Calculated properties

Within BEEF-vdW, LiVSe3 (Cm, No. 8) is found to have a lowest zone-center optical phonon frequency (negative if imaginary) of 65.59 1/cm.